Simulation summary

At the transition-state theory on PBEsol with r2SCAN+rVV10's prefactor level, a single Cu adatom on Cu(100) with 25% of the surface-layer atoms replaced by Zn (remark: not checked against measurements; the added element's arrangement is assumed) shows a rate per path of hopping in the easiest direction (25 °C) of 150 s⁻¹, a rate per path of hopping in the easiest direction (100 °C) of 18000 s⁻¹, a rate per path of hopping in the easiest direction (250 °C) of 4.3e+06 s⁻¹ and a rate per path of hopping in the easiest direction (400 °C) of 9e+07 s⁻¹.

At the optB88-vdW//rev-vdW-DF2 level, Cl adatom on Al-terminated Al₃Ta(110) (remark: the same calculation in rev-vdW-DF2 missed its lab check) shows an adsorption energy (negative if bound) of -3.90 eV and a formation energy (against HCl(g) and H2(g)) of -1.69 eV.

According to HSE06 on r2SCAN geometries, a Zn atom (bonded to 4 O; 3.98 Å from the defect) at interstitial H (charge +1; as a hydroxyl; nearest metals Ga at 2.5 Å, In at 2.7 Å, Ga at 2.8 Å, Zn at 2.8 Å and In at 2.9 Å) in amorphous phase of In-Ga-Zn-O with 2:2:1 cation stoichiometry (remark: such values missed their lab check; a learned potential made the glass) has a quadrupole coupling C_Q of ⁶⁷Zn of -15.2 MHz.

According to r2SCAN+rVV10, the band of the O-H stretch of hydrogen-bonded OH bonded to two Hf (the lower in wavenumber of 2 such; one mode per cell) at the reacting site after the step O-H* + MoO2Cl2 → O-MoO2Cl* + HCl on hydroxylated monoclinic HfO₂(-111) with terminal and bridging OH densities of 2.3 and 2.3 nm⁻² respectively (1.3 nm² surface cell) (remark: such values missed their lab check in r2SCAN+rVV10; the product may have lower forms; rough for a hydrogen-bonded group) has an anharmonic wavenumber (Morse estimate) of 2975 cm-1.